{"formula": "PtS2", "sg": "P-3m1", "case": "sheet, 1 layer", "xc": "DFT-PBE", "ionization potential [eV]": 6.17}
{"formula": "Na2Te", "sg": "Fm-3m", "case": "(111) surface, 12.3 Å film", "xc": "revPBE", "ionization potential [eV]": 4.00}
{"formula": "alpha-magnesium chloride", "case": "free-standing 2D crystal, thickness of 2 layers", "xc": "PBE+D3(BJ)", "ionization potential [eV]": 8.19}
{"formula": "silicon", "case": "(111) facet, H-terminated 12.6 Å slab", "xc": "DFT-r2SCAN", "ionization potential [eV]": 4.90}